Computed values

## NbIr3 in Pm-3m, Mg substituting for Ir, 1 in 24
MACE-MPA-0 (machine-learned potential) results
substitution energy: 1.34 eV

## Nb3V5 in Cmmm
PET-OMat-S (machine-learned potential) results
volume: 15.4 Å³ per atom

## ScZrRuCo in F-43m, (110) surface, 8.9 Å film
HSE06 results
work function: 4.10 eV

## B19 PtTi in Pmma, (110) face, 5.9 Å film
PBEsol results
density of states within about 0.2 eV of the Fermi level: 1.057 states/eV per atom